Calculated properties

We ran DFT-PBEsol on W in the core of the Σ13 (431)[-111] STGB in FCC Cu (areal solute density 1.02 atoms/nm²) (remark: the same calculation in r2SCAN missed its lab check) and found that its segregation energy at the most stable site, relative to the most stable site in bulk Cu (negative = bound) is -0.50 eV.